DFT results

When Fe on Mo's site beside an adatom of H in free-standing monolayer 2H-MoS2 is calculated with HSE06 (remark: a hybrid suits the metal reservoir poorly; a lower bound, as the guest's own compounds aren't counted; not checked against measurements), the formation energy E_f (q = 0, Mo-rich, μ_Fe from bcc Fe, μ_H from H₂ gas) is 3.85 eV and the formation energy E_f (q = 0, S-rich, μ_Fe from bcc Fe, μ_H from H₂ gas) is 0.93 eV. We ran rev-vdW-DF2 on r²SCAN+rVV10 geometries on lone Ta adatom on a suspended 1T-PtSe₂ sheet, one layer thick, with a single Pt vacancy (remark: the same calculation in r2SCAN+rVV10 missed its lab check; the atom pulls one of the sheet's from its place; a much deeper state that heals the lattice may be missing) and found that its binding energy at the global-minimum site with respect to the free atom, positive if bound is 11.63 eV. We ran rev-vdW-DF2 on the reaction MoH2Cp2(g) → Mo(s) + 5 C2H2(g) + H2(g) (remark: this method missed its lab check, putting depositions too far uphill) and found that its electronic contribution to the reaction energy is 10.73 eV, its Gibbs reaction energy at 200 °C, all gases at 1 bar each is 6.29 eV, its Gibbs reaction energy at 300 °C, all gases at 1 bar each is 5.46 eV and its Gibbs reaction energy at 400 °C, all gases at 1 bar each is 4.63 eV. We ran r²SCAN+rVV10 on [AlMe2Cl]2 adsorbed on bare Cu(111) (adsorbed as the whole molecule, 0.67 per square nanometre) (remark: at best metastable, as a reacted form is lower in r2SCAN+rVV10) and found that its shortest adsorbate–surface Cl–Cu distance is 2.72 Å and its largest Al-Cl bond length change upon adsorption is 0.027 Å. We ran HSE06 on a Si dangling bond (backed by two Si and one Ge, a centre of the Pb family) near the interface of SiO₂ on strained Si₀.₇₅Ge₀.₂₅(001), lattice-matched in-plane to Si (0.9 Å into the Si0.75Ge0.25 from interface 1, total charge -1, reaction: Si-H + H in a bond of the channel → bare Si + H2) (remark: one path at one site in one model; the bonds that change differ from those named; the products have a lower arrangement; this method missed its lab check) and found that its reverse reaction barrier is 0.76 eV and its reaction energy (negative = exothermic) is 0.17 eV. When the reaction Zn(CO)* + 2 F* → Zn vacancy + ZnF2(CO)(g) at a top Zn atom (originally bonded to 4 F and 1 O) on fluorinated ZnO(101̄0) in the wurtzite structure, 11.9×10¹⁴ F/cm² (1.34 nm² surface cell) is calculated with RPBE//r²SCAN+rVV10 (remark: not checked against measurements; the surface is metastable, as it has a lower form), the energy required for desorption of the etch product is 1.11 eV. We ran rev-vdW-DF2//r²SCAN+rVV10 on the reaction HfCp(NMe2)3 → Hf(C5H5)(NMe2)2* + NMe2* (HfCp(NMe2)3 = (cyclopentadienyl)tris(dimethylamido)hafnium) at a full inhibitor layer of butanethiol (bound by BuSH → C4H9* + S* + ½ H2; 2.7 per nm²) on clean (110) facet of W (1.48 nm² supercell) (remark: not checked against measurements; an unconfirmed saddle; the inhibitors move aside, over an unknown barrier) and found that its transition-state energy relative to the separated reactants is 1.39 eV, its energy barrier with respect to the adsorbed state is 2.20 eV and its ΔETS, inhibited minus uninhibited surface, each at its best site is 3.77 eV. When COS on a clean germanium (100) surface, p(2×2) reconstruction with asymmetric (buckled) dimers (adsorbed as the whole molecule, 0.78 per square nanometre) is calculated with r²SCAN+rVV10, the shortest adsorbate–surface S–Ge distance is 2.29 Å, the shortest adsorbate–surface C–Ge distance is 2.05 Å, the largest S-C bond length change upon adsorption is 0.269 Å and the largest C-O bond length change upon adsorption is 0.030 Å. When the etch step (*N)2(*NH)SiBr + HF(g) + H2O(g) → (*N)2SiBrF···*NH2 + H2O(g) (HF adding across the Si-N back bond (to *NH), with H2O as the proton's relay) on (0001) face of beta-Si₃N₄ carrying 6.0 NH₂ and 6.0 NH groups per square nanometer (1.50 nm² surface cell) is calculated with HSE06-D3(BJ)//r²SCAN+rVV10 with a ωB97M-V cluster correction (remark: r2SCAN+rVV10 missed its lab check on barriers; other bonds change too; the product isn't quite the equation's), the E(TS) − E(adsorbed products) is 2.38 eV. When NH(ads) on a-SiO₂, OH site density 4.1 /nm² (coverage 0.69 per nm², reacted: NH2 (with H from the surface, on O)) is calculated with r²SCAN+rVV10 (remark: this method missed its lab check; one small patch, and a learned potential made the glass; the surface is metastable, as it has a lower form; other products may be lower), the reactive adsorption energy from the gas (negative if exothermic) is -1.95 eV. When gaseous AlC9H23N2O, the monomer of Al2(C7H17N2O)2(Me)4 (C7H17N2O has SMILES CN(C)CC([O-])CN(C)C) (from the crystal with space group P-1, 1 formula unit per primitive cell, hypothetical packing copied from the In analogue, an ordered model of a disordered crystal) is calculated with rev-vdW-DF2, the magnitude of the molecular dipole is 4.71 D. When the gas-phase dissociative ionization e⁻ + SiH2Br → SiH2⁺ + Br + 2 e⁻ is calculated with CCSD(T)//ωB97X-D3(BJ) (remark: not checked against measurements), the thermodynamic energy threshold E_thr at 0 K is 12.03 eV. When a surface O atom (bonded to H and Al, and to C of the adsorbate; 1.4 Å below the adsorbate-free surface's top heavy atom) beside intact adsorbed CH2 on amorphous Al2O3 with 7.2 OH per nm² (coverage 0.90 per nm²) is calculated with r²SCAN on r²SCAN+rVV10 geometries (remark: one small patch, and a learned potential made the glass; the surface is metastable, as it has a lower form; at best metastable, as a reacted form is lower; a bond of the surface opens), the ground-state partial charge on O from Bader analysis is -1.24 e and the Q_Bader of O (final state, incl. core-hole charge) is -0.76 e. We ran harmonic free energies on r²SCAN+rVV10//rev-vdW-DF2 on atomic N adlayer on Si-terminated Mo₅Si₃(110) (surface cell area 1.01 nm²) (remark: not checked against measurements; rough, and ignores reactions; a lower bound, as no denser layer was counted) and found that its θeq at 200 °C and 10 Pa N₂ is 14.9 per nm² and its θeq at 300 °C and 10 Pa N₂ is 14.9 per nm². When an N vacancy close to the interface between SiO₂ and the underlying Si₃N₄ (interface 2, depth 5.0 Å into a-Si₃N₄, 3 silicon neighbors) is calculated with TASK (remark: one site in one model; a metastable level in HSE06; the glass itself may hold the carrier; the same calculation in HSE06 missed its lab check), the defect level (0/-1) above EV of a-Si₃N₄ is 0.33 eV. We ran BEEF-vdW on rescaled rev-vdW-DF2 geometries on substitutional Ag at the Ni site 1.7 Å below the Ni/Si-terminated NiSi(111) surface (lattice parameters b < a < c) (remark: the same calculation in rev-vdW-DF2 missed its lab check on pure metals; metastable, as the impurity lies lower away from the site) and found that its Ag-on-Ni substitutional formation energy E_form with chemical potentials from the elemental solids (Ni ferromagnetic) is 2.20 eV and its energy change on moving the impurity to this site from an equivalent site 4.0 Å below the surface is -0.29 eV. We ran ωB97M-V//PBE0-D3(BJ) on the gas-phase reaction InH3(NCMe) → InH3 + MeCN (NCMe: acetonitrile) (remark: this method missed its lab check) and found that its reaction enthalpy for bond cleavage at 298 K is 50.3 kJ mol⁻¹, its ΔrG (298 K, 1 bar) is 18 kJ mol⁻¹, its ΔrG (500 K, 1 bar) is -7 kJ mol⁻¹ and its ΔrG (700 K, 1 bar) is -31 kJ mol⁻¹. When an ordered monolayer of the alcohol C8H18O (R-OH → RO* + H*, R = octyl, H* on a surface anion) on bare monoclinic WO3(001) (3.69 molecules per nm², 2 per cell) is calculated with rev-vdW-DF2 (remark: this kind of calculation missed its lab check; such tilts were far too large; protons moved, so the layer isn't quite the equation's product), the average tail tilt angle from the surface normal is 50 deg. We ran B3LYP-D4/C-PCM on the first intermediate in the aqueous cleavage of the In-As bond of In(OH)2(H2O)-AsH2 (a cluster model of InAs) by acetic acid (3 further explicit waters, etchant at 1 mol/L, a path on which the metal first binds the new group; at this point: with the bond whole and a new group other than water on the metal) and found that its In–As(leaving group) distance is 2.587 Å. We ran DLPNO-CCSD(T)/CBS//B3LYP-D4 plus ωB97M-V/SMD solvation with no outer waters and a literature proton hydration energy on the equilibrium [AsO₂(HO₂)₂]⁻(aq) + H₂O ⇌ [AsO₂(HO₂)₂(OH)]²⁻(aq) + H⁺(aq) (ligand, in any protonation state: peroxide) (remark: the same calculation in ωB97M-V/SMD missed its lab check; the method's mean absolute error on like measurements is 4.4 log units) and found that its acid dissociation exponent at 25 °C is 16.3. We ran ωB97M-V/SMD//B3LYP-D4 on the oxidation of the Si–Ge bond in Si(OSiH₃)(GeH₃)₂-GeH₃ (a cluster model of SiGe beneath its native oxide) by HO₂⁻ in aqueous solution (with 3 extra water molecules treated explicitly, 1 mol L⁻¹ etchant, oxidation via a multistep mechanism) (remark: this method missed its lab check; no saddle was found, so a constrained structure stands in for it) and found that its electronic energy of the first saddle point (Si–O bond formation) measured from the separated reactants is -39.7 kJ mol⁻¹. When Cu2 Te2 Tl1 in I4/mmm, tetragonal (relaxed using the r2SCAN functional) is calculated with HSE06 + Boltzmann transport with a constant mean free path (remark: not checked against measurements), the Δρ⊥/ρ0 (orbital, averaged over three axes, Bλ = 100 T·nm) is 1.1 %, the Δρ⊥/ρ0 (orbital, averaged over three axes, Bλ = 1000 T·nm) is 43 %, the orbital contribution to the longitudinal magnetoresistance at Bλ = 100 T nm, averaged over x, y and z is 0.79 % and the orbital contribution to the longitudinal magnetoresistance at Bλ = 1000 T nm, averaged over x, y and z is 26 %. When TiO₂:Al (rutile, 2 Al_Ti + 1 V_O in 8 f.u.) (lowest arrangement found, (101) film at 0% biaxial strain, space group Cm, the ideal rutile cell's axes) is calculated with PBEsol on r²SCAN+rVV10 geometries (remark: not checked against measurements), the mean Z*aa(Al) is 3.45 e, the average Born effective charge of Al along the b axis is 3.45 e, the average Born effective charge of Al along the c axis is 3.51 e, the mean Z*aa(Ti) is 5.19 e, the average Born effective charge of Ti along the b axis is 5.19 e and the average Born effective charge of Ti along the c axis is 6.38 e. We ran scalar-relativistic Hartree-Fock on the germanium–iodine neutral-atom pair in isolation (collision: head-on, energy: CM frame, electronic state: lowest found) (remark: not checked against measurements) and found that its minimum internuclear distance at a collision energy of 1 eV is 2.028 Å, its minimum internuclear distance at a collision energy of 3 eV is 1.923 Å, its minimum internuclear distance at a collision energy of 10 eV is 1.719 Å, its minimum internuclear distance at a collision energy of 30 eV is 1.467 Å, its minimum internuclear distance at a collision energy of 100 eV is 1.159 Å and its minimum internuclear distance at a collision energy of 300 eV is 0.908 Å. We ran DD-RSH-CAM on a C-on-Sn substitution in rutile SnO₂ in P4₂/mnm, tetragonal and found that its shortest C–O bond length, q = +1 is 1.28 Å, its magnitude of the C displacement from its lattice site for defect charge +1 is 1.25 Å, its shortest C–O bond length, q = 0 is 1.28 Å and its magnitude of the C displacement from its lattice site for defect charge 0 is 1.25 Å. When SiFI₂* → SiI₂* + F* on the Si-terminated (101̄1) surface of hexagonal MoSi₂ is calculated with harmonic transition-state theory on rev-vdW-DF2 (remark: this method missed its lab check on barriers; the surface itself rearranges), the log10 of the reverse rate coefficient in s⁻¹ per surface site at 300 °C, for unit coverages of the reacting species is 4.5. When the recoil ejection of Si from the surface of clean Si(100) (p(2×2), buckled dimers) (kick 25° from the outward normal at a random open azimuth to the Si atom, which has 3 Si-Si bonds to the surface and is outermost, 1.18 nm² cell at 0 K) is calculated with r2SCAN (remark: this method missed its lab check on differences between elements' cohesive energies), the unrelaxed removal energy of neutral Si (all atoms fixed) is 6.34 eV. When the gas-phase dissociative ionization e⁻ + Zn(nBu) → Zn⁺ + nBu + 2 e⁻ is calculated with B2GP-PLYP-D3(BJ)//ωB97X-D3(BJ) (remark: not checked against measurements), the thermodynamic energy threshold E_thr at 0 K is 9.74 eV. When the gas-phase reaction TaCl(OiPr)4 → Ta(OiPr)4 + Cl is calculated with PBE0-D3(BJ), the reactant Ta-Cl distance to the leaving group is 2.446 Å, the total Wiberg-Mayer bond order to the leaving ligand is 0.64, the relaxed force constant of the bond that breaks is 135 N/m, the sum of Bader atomic charges over the leaving ligand in the reactant is -0.69 e and the bond snapping energy (electronic, unrelaxed fragments) is 548 kJ mol⁻¹. We ran B2GP-PLYP-D3(BJ)//ωB97X-D3(BJ) on electron attachment to an isolated WF₃(NH₂) molecule with dissociation into neutral WF₃ and the NH₂⁻ anion (remark: not checked against measurements; a ground state's spin is unsure) and found that its thermodynamic energy threshold E_thr at 0 K is 3.19 eV. When the rock-salt phase of MgO ((111) film clamped to the lattice of NbN, space group R-3m, pseudocubic axes a ≤ b ≤ c) is calculated with PBEsol (remark: the same calculation in PBEsol on the r2SCAN+rVV10 structure missed its lab check), the a-axis high-frequency permittivity ε∞ is 3.28, the bb component of the electronic dielectric tensor is 3.28 and the optical-frequency dielectric constant for E ∥ c is 3.28. We ran LAK on r²SCAN geometries on a Zn atom (bonded to 5 O; 3.31 Å from the defect) at an O vacancy (charge 0; the missing O was bonded to 1 In, 1 Ga and 1 Zn; nearest metals Ga at 1.7 Å, In at 1.8 Å, Zn at 2.5 Å, Zn at 3.3 Å and Zn at 3.5 Å) in amorphous In-Ga-Zn-O (In:Ga:Zn = 1:3:6) (remark: such values missed their lab check; a learned potential made the glass; the sign means little, as η is near 1) and found that its ⁶⁷Zn NMR quadrupolar coupling parameter C_Q is 22.3 MHz.